rhombohedral Ti5N4H [R-3m]
functional: isotropic Eliashberg theory in r2SCAN
superconducting transition temperature from isotropic Eliashberg theory: 19.0 K

cubic Ra2AuPb intermetallic [Fm-3m]
functional: isotropic Eliashberg theory in PBEsol
superconducting transition temperature from isotropic Eliashberg theory: 0.4 K

C15 NaAu2
functional: isotropic Eliashberg theory in PBEsol
superconducting transition temperature from isotropic Eliashberg theory: 0.0 K

trigonal Sc3ZrIn2N2 (scandium zirconium indium nitride) [P3m1]
functional: isotropic Eliashberg theory in PBEsol
superconducting transition temperature from isotropic Eliashberg theory: 0.0 K